| compound | case | theory | length of the new I-Zr bond in the product [Å] |
|---|---|---|---|
| (100)-oriented β-ZrF4 surface | ligand transfer F* + HI → I* + HF, which hands I to a top Zr atom (originally bonded to 6 F), surface unit cell of 1.54 nm² | r2SCAN+rVV10 | 2.70 |